Calculations on SrAu2SiS4 (space group I222) with r²SCAN yield a mean electron mass of 0.31 electron masses.

With r²SCAN, we obtain for Cs2Au2HfSe4 (space group C222, no. 21) a mean electron mass of 0.27 electron masses.

Calculations on NaMg2AlSeS3 (space group Cm, no. 8) ((010) in-plane biaxial strain of +1%) with mTASK yield a mean electron mass of 0.47 electron masses.

With vdW-DF-cx, we obtain for KBa2O6I (space group R-3) (+0.8% uniaxial strain along [11-20]) a mean electron mass of 0.57 electron masses.

Calculations on In4AlP4As (space group R3m, no. 160) ((11-20) in-plane biaxial strain of -1%) with r²SCAN yield a mean electron mass of 0.09 electron masses.

Calculations on CdC2N2S2 (space group C2/c, no. 15) (at the lattice parameters of CaC2N2S2) with HSE06 yield a mean electron mass of 1.04 electron masses.

With r²SCAN, we obtain for rhombohedral tetraaluminium tricarbide (space group R-3m, no. 166) (applied [1-100]–[11-20] shear of +1.2%) a mean electron mass of 0.35 electron masses.

Calculations on InNiGaF6 (space group P312, no. 149) with r²SCAN yield a mean electron mass of 3.63 electron masses.

With r²SCAN+D3(BJ), we obtain for C12H8O4S4 (space group C2221, no. 20) ((001) in-plane biaxial strain of +2.4%) a mean electron mass of 1.99 electron masses.

Calculations on delafossite LaCuO2 (space group R-3m, no. 166) ((11-20) in-plane biaxial strain of +3%) with r²SCAN yield a mean electron mass of 0.82 electron masses.

With LDA, we obtain for C22H12N2O2S (space group P-1, no. 2) (remark: doubtful) a mean electron mass of 4.64 electron masses.

With r²SCAN, we obtain for Sr3MgFe2O9 (space group P-3m1) (-4.5% biaxial strain in the (0001) plane, other dimensions held) a mean electron mass of 0.63 electron masses.

Calculations on Ca2NCl (space group R-3m) with vdW-DF2 yield a mean electron mass of 0.72 electron masses.

Calculations on wolframite-type nickel tungsten oxide with r²SCAN yield a mean electron mass of 1.02 electron masses.

With GGA-PBEsol, we obtain for LuSF (space group R-3m, no. 166) (applied [0001]–[11-20] shear of +2.25%) (remark: doubtful) a mean electron mass of 0.52 electron masses.

With r²SCAN+D3(BJ), we obtain for InGa7Se5S3 (space group P3m1, no. 156) ((0001) in-plane biaxial strain of -4.5%) (remark: doubtful) a mean electron mass of 0.69 electron masses.

With GGA-PBEsol, we obtain for BaBi2HfO6 (space group R3) (+0.75% shear strain between [0001] and [1-100]) (remark: doubtful) a mean electron mass of 0.85 electron masses.

With rVV10, we obtain for Hf4ZrSSe9 (space group P3m1, no. 156) a mean electron mass of 0.65 electron masses.

With r²SCAN, we obtain for CsAcSe2 (space group P63/mmc, no. 194) a mean electron mass of 0.55 electron masses.

With GGA-PBEsol, we obtain for KSc2NbO6 (space group C2/m) a mean electron mass of 1.37 electron masses.

With GGA-PBEsol, we obtain for lithium niobate-type magnesium titanium trioxide ((0001) in-plane biaxial strain of -1%) a mean electron mass of 1.79 electron masses.

Calculations on Ca2Al2Te5 (space group P-3m1) with MN15-L yield a mean electron mass of 0.36 electron masses.

Calculations on CH2ClI (space group Pna21, no. 33) with HSE06+D3(BJ) yield a mean electron mass of 1.27 electron masses.

Calculations on Pb5CdSeTe5 (space group P3m1, no. 156) (-2.4% biaxial strain in (0001), no Poisson relaxation) with GLLB-SC yield a mean electron mass of 0.21 electron masses.